First-principles data

## low quartz (SiO2), C-for-O substitution neighboring an Al-for-Si substitution, charge +3, C1 symmetry, local vibrational mode: the only one, mainly a stretch of O-C
RPBE at r2SCAN's lattice results
remark: its lab check passed, but had no case like this; the structure may be metastable in r2SCAN
harmonic frequency: 2276 cm⁻¹

## bare Si(001)-2×1, band of the antisymmetric Si-H stretch of SiH3 bonded to Sn (one mode per cell) at the reacting site after the step SiH4(g) → SiH3* + H* (at the two atoms of one dimer (bare Si and bare Sn)), 2.4 nm² surface cell
DFT (PBEsol) results
remark: the product may have lower forms
harmonic vibrational frequency: 2165 cm⁻¹

## beta-Si3N4, H at an interstitial site neighboring a C-for-Si substitution, charge -1, Cs symmetry, local vibrational mode: the 4th highest of 4 found about its light atoms, in a phonon gap
r2SCAN meta-GGA results
remark: its lab check passed, but had no case like this; the defect has a further local mode, which wasn't calculated; may lie within the host's longitudinal optical band
harmonic frequency: 755 cm⁻¹

## hydroxylated (-111) face of monoclinic-phase HfO2 with singly coordinated OH at 2.3 nm⁻² and bridging OH at 2.3 nm⁻², band of the rock of CH2 bonded to C and S (mixed with the rock of CH3 bonded to C; one mode per cell) at the reacting site after the step OH* + EtSH → SEt* + H2O, 1.3 nm² surface cell
rev-vdW-DF2 results
remark: such values missed their lab check in r2SCAN+rVV10; the product may have lower forms
harmonic vibrational frequency: 743 cm⁻¹